First-principles data

Task: estimate the DFT (r2SCAN) result for a (104) slab of La$_{2}$HgO$_{2}$Te$_{2}$ (P4$_{2}$/nmc, No. 137).
Answer: surface energy σ 0.5 J/m²

Q: What does r2SCAN+rVV10 give for a (01-1) slab of K$_{2}$PbSnIBrCl$_{4}$ (P-1, No. 2)?
A: The surface energy σ is 0.2 J/m².

Task: estimate the r2SCAN+rVV10 result for a (211) slab of B$_{14}$As$_{3}$P$_{11}$ (C2, No. 5).
Answer: surface energy σ 2.2 J/m²

Q: What does DFT (r2SCAN) give for the (010) surface of Pd2ZnSi (P21)?
A: The surface energy σ is 1.2 J/m².

Q: What does r2SCAN+rVV10 give for a (401) slab of Ta$_{2}$PtSe$_{7}$ (C2/m, No. 12)?
A: The surface energy σ is 0.2 J/m².

Task: estimate the DFT (r2SCAN) result for a (112) slab of Ba$_{5}$Pt$_{2}$Ga$_{2}$O$_{5}$ (I4/mmm, No. 139).
Answer: surface energy σ 0.6 J/m²

Q: What does DFT (r2SCAN) give for a (21-31) slab of Na$_{3}$RhAu$_{2}$Sn$_{3}$ (P-62m, No. 189)?
A: The surface energy σ is 0.7 J/m².

Task: estimate the DFT (r2SCAN) result for a (401) slab of Mo$_{4}$Cr$_{4}$Mn$_{4}$Si$_{23}$ (C2, No. 5) (treated as non-magnetic).
Answer: surface energy σ 2.0 J/m²

Q: What does DFT (r2SCAN) give for a (112) slab of BaLaMgWO$_{5}$N (P1, No. 1)?
A: The surface energy σ is 1.2 J/m².

Task: estimate the DFT (r2SCAN) result for a (230) slab of CuAlGe$_{2}$N$_{4}$ (Pc, No. 7) (remark: may be polar).
Answer: surface energy σ 1.9 J/m²

Q: What does DFT (r2SCAN) give for the (111) surface of B2 ScRu (Pm-3m)?
A: The surface energy σ is 2.1 J/m².

Q: What does DFT (r2SCAN) give for a (100) slab of TaRhPt (Pnma, No. 62)?
A: The surface energy σ is 2.0 J/m².

Q: What does DFT (r2SCAN) give for a (10-13) slab of LiYTe$_{2}$ (P-3m1, No. 164)?
A: The surface energy σ is 0.4 J/m².

Q: What does DFT (r2SCAN) give for the (110) surface of Sr2LaMoO5N (Cmc21)?
A: The surface energy σ is 0.6 J/m².

Q: What does DFT (r2SCAN) give for a (11-1) slab of CsAlAs$_{2}$Se$_{5}$ (P1, No. 1)?
A: The surface energy σ is 0.2 J/m².

Q: What does DFT (r2SCAN) give for a (01-18) slab of BeGeO$_{3}$ (R-3c, No. 167)?
A: The surface energy σ is 1.0 J/m².

Q: What does DFT (r2SCAN) give for a (10-10) slab of Ti$_{3}$N (R-3c, No. 167)?
A: The surface energy σ is 2.5 J/m².

Task: estimate the DFT (r2SCAN) result for a (0001) slab of Re$_{3}$Co (R-3m, No. 166).
Answer: surface energy σ 2.8 J/m²

Task: estimate the DFT (r2SCAN) result for the (001) surface of KBTeO5 (Pna21).
Answer: surface energy σ 0.8 J/m²

Task: estimate the DFT (r2SCAN) result for a (10-10) slab of Ti$_{2}$AlO (P6$_{3}$/mmc, No. 194).
Answer: surface energy σ 1.6 J/m²

Q: What does r2SCAN+rVV10 give for a (0001) slab of ordered PdTe$_{1.5}$S$_{0.5}$ (P6$_{3}$/mmc, No. 194)?
A: The surface energy σ is 0.4 J/m².

Task: estimate the r2SCAN+rVV10 result for a (010) slab of GeS$_{2}$ (Ibam, No. 72).
Answer: surface energy σ 0.1 J/m²

Q: What does DFT (r2SCAN) give for a (001) slab of Sr$_{29}$La$_{2}$O$_{32}$ (C2/m, No. 12)?
A: The surface energy σ is 0.6 J/m².

Q: What does DFT (r2SCAN) give for a (10-10) slab of Mg$_{3}$Al$_{14}$O$_{24}$ (P-3m1, No. 164)?
A: The surface energy σ is 1.5 J/m².